{"formula": "reaction AlH(hfac)* → Al(hfac)* + H* on Ru(0001)", "case": "hfac: hexafluoroacetylacetonate", "xc": "harmonic transition-state theory on r2SCAN+rVV10//rev-vdW-DF2", "remark": "the same calculation in rev-vdW-DF2 missed its lab check on barriers", "lg(k_fwd/s⁻¹) at 200 °C": 12.5, "lg(k_fwd/s⁻¹) at 300 °C": 12.6, "lg(k_fwd/s⁻¹) at 400 °C": 12.7, "common logarithm of the rate constant of the back reaction in s⁻¹ per site, at 300 °C and unit coverages": 10.9}